DFT results

HSE06 on r2SCAN geometries run on amorphous phase of InGaZnO4 (270 K/ps quench), O atom (bonded to 2 In and 1 Ga; 3.14 Å from the defect) at an O vacancy (charge 0; the missing O was bonded to 2 In and 2 Zn; nearest metals Zn at 1.5 Å, Zn at 1.9 Å, In at 1.9 Å, In at 2.4 Å and Ga at 3.5 Å) (remark: such values missed their lab check; a learned potential made the glass) finished: quadrupole coupling C_Q of ¹⁷O = 4.88 MHz